DFT results

r2SCANh predicts that Mg3N4SnSr (P42/m) has a magnetic moment of 0.00 μ_B/atom.